{"compound": "ordered Ge0.5Si2.5N4", "space_group": "Pm", "system": "neutral nitrogen vacancy (site 2 of 8), 28-atom cell", "method": "PBEsol", "net spin magnetic moment per cell [μB]": 0.957, "largest on-site spin moment [μB]": 0.196}